{"compound": "cubic barium platinum nickel sulfide Ba2PtNiS6", "space_group": "Fm-3m", "system": "under 2 GPa pressure", "method": "DFT (r2SCAN)", "unit cell dimension a [Å]": 9.413, "ρ_calc [g/cm^3]": 5.740, "mean distance to the closest neighbouring atom [Å]": 2.520, "shortest Pt nearest-neighbour distance [Å]": 2.400, "longest Pt bond length in the first coordination shell [Å]": 2.400, "relative volume variation [%]": -2.363}